DFT results

Formula, System, Method, Remark, Desorption energy of the etch product [eV]
amorphous AlF3, "reaction Al(NH3)2* + 3 F* → Al vacancy + AlF3(NH3)2(g) at a top Al atom (originally bonded to 5 F), 1.39 nm² cell", HSE06-D3(BJ)//r2SCAN+rVV10, not checked against measurements; one site of one small amorphous model, 3.63